Computed values

crystal & functional & remark & acceptor ionization energy (0/-1) [eV] & (0/-1) level's depth below the conduction band minimum [eV] & (0/-1) transition level referenced to vacuum [eV] \\
\hline
Nb_W defect in freestanding single-layer 2H-WS$_{2}$ at −2% biaxial strain & dielectric-dependent range-separated hybrid r²SCAN & depends on the cell's size; such values missed their lab check & 0.90 & 2.22 & -5.46 \\